a 3-atom Au cluster on Rh(111), unreacted with the surface by RPBE (remark: the same calculation in r2SCAN+rVV10 missed its lab check) -> energy of the heaped or upright form less the flat-lying form 0.59 eV
Au₃Y (Pmmn, no. 59), crystal structure from r2SCAN, cell edges a, c, b in order of increasing length by LAK + Boltzmann transport with a constant relaxation time (remark: the same calculation in r2SCAN missed its lab check on Hall coefficients for a constant mean free path; the mean Hall coefficient's sign depends on the scattering that is assumed) -> ordinary low-field Hall coefficient R_H for B ∥ a at 295 K (negative for electrons) -3.51 ×10⁻¹⁰ m³/C, 295 K ordinary Hall coeff. (low field, B along b, − for electrons, + for holes) -3.06 ×10⁻¹⁰ m³/C, low-field ordinary Hall coefficient R_H at 295 K for B ∥ c 1.20 ×10⁻¹⁰ m³/C, direction-averaged ordinary low-field Hall coefficient R_H at 295 K (negative for electrons) -1.79 ×10⁻¹⁰ m³/C
SiC (P63mc), single Shockley stacking fault (4,2) on (0001), 6H polytype, Zhdanov numbers counted towards the Si face, under 2% compressive biaxial strain in the plane, repeated every 45 Å by HSE06 on r2SCAN geometries (remark: not checked against measurements; a shift away from the gap comes only from the repetition) -> theoretical bandgap narrowing 0.180 eV, valence band maximum relative to that of the perfect crystal -0.004 eV, conduction-band-edge shift with respect to the defect-free crystal, ΔE_CBM -0.184 eV
the reaction CCC* → C2* + C* on Al-terminated γ-TiAl(110) by r2SCAN+rVV10//rev-vdW-DF2 (remark: not checked against measurements; the slab's lower magnetic state isn't used) -> ΔE_rxn (species adsorbed separately) 0.46 eV
amorphous SiO₂ film surface with an areal OH density of 4.1/nm², reaction HCOOH → O2CH* + H* (by O-H scission, opening one of the surface's Si-O bonds), 1.45 nm² supercell, gas pressure 10 Pa by transition-state theory on HSE06-D3(BJ)//r2SCAN+rVV10 (remark: r2SCAN+rVV10 missed its lab check on sticking probabilities; a lower path may exist; one patch of a glass that a learned potential made; the slab has a lower form; with estimated vibrations) -> log10 of the first-order rate constant for reaction of the adsorbed species, in s⁻¹, at 250 °C -0.1
Pd₂Si (P6̄2m, no. 189), at the r2SCAN equilibrium geometry by HSE06 -> ρ₀λ product along a (constant mean free path approximation) 22.9 ×10⁻¹⁶ Ω m², c-axis ρ₀λ figure of merit in the constant-mean-free-path approximation 14.2 ×10⁻¹⁶ Ω m², ρλ product (constant mean free path, from the direction-averaged conductivity) 19.0 ×10⁻¹⁶ Ω m²
isolated neutral K–Tl diatomic system, lowest state found, impact parameter b = 0, vs. E_cm by scalar-relativistic CCSD(T) (remark: not checked against measurements) -> r_min at 300 eV 0.881 angstrom, r_min at 1000 eV 0.637 angstrom, r_min at 3000 eV 0.4468 angstrom
amorphous In-Ga mixed oxide with a molar In-to-Ga ratio of 1:2, In atom (bonded to 6 O; 2.65 Å from the defect) at interstitial H (charge -1; as a hydroxyl; nearest metals In at 2.4 Å, In at 2.7 Å, In at 2.7 Å, In at 2.8 Å and In at 3.0 Å) by HSE06 on r2SCAN geometries (remark: such values missed their lab check, which had only other elements; a learned potential made the glass; it may ionize in a larger cell; metals trap two of the electrons, and in HSE06 such forms are almost never as stable as charge +1; includes a lasting rearrangement of the glass) -> ¹¹⁵In quadrupolar coupling constant C_Q -196 MHz